1. trigonal IrGe<sub>4</sub>(0001) with a cubic YMg(111) overlayer: r2SCAN+rVV10 work of separation 3.35 J/m^2, d<sub>min</sub> (film–substrate) 2.62 Å, contact potential difference Φ(YMg) − Φ(IrGe<sub>4</sub>) -1.79 eV
2. Nb on 6H-SiC(000-1): r2SCAN with HSE06 band edges (remark: this method failed its lab check) electron Schottky barrier 0.24 eV, hole Schottky barrier 2.67 eV
3. Td-WTe<sub>2</sub>(001) with a cubic titanium carbide (100) overlayer: r2SCAN+rVV10 work of separation 0.54 J/m^2, d<sub>min</sub> (film–substrate) 2.95 Å, contact potential difference Φ(TiC) − Φ(WTe<sub>2</sub>) -0.10 eV
4. crystalline Ir3Pt on amorphous HfSiO4: r2SCAN (remark: a learned potential made the glass) metal work function after separation from the dielectric 5.591 eV, unrelaxed work of adhesion 0.965 J/m^2